Simulation summary

Mg1 Pb1 Se2 Sn3 Te3 (space group #38), biaxial ε_∥ = -1%, (001) plane / PBEsol / theoretical electronic band gap 0.00 eV
C₆H₁₆Al₂Cl₄N₂ (space group #2) / sX-LDA / theoretical electronic band gap 6.36 eV